First-principles data

compound  space group  system  method  remark  γ_surf [J/m²]
VMnFeCo  F-43m  (110) surface, 4.0 Å film  SevenNet-l3i5 (machine-learned potential)  -  2.3
HfZr2Ga2  P4/mbm  (100) surface, 7.2 Å film  r2SCAN+SOC  doubtful: it includes the strain energy of another functional's geometry  2.2
WPt3  Pmmn  (100) surface, 6.8 Å film  optB88-vdW  doubtful: it includes the strain energy of another functional's geometry  2.1
Ni8Ta5 (10-11)  R-3m, No. 166  film 4.1 angstroms in thickness  vdW-DF3-opt2  doubtful: it includes the strain energy of another functional's geometry  2.7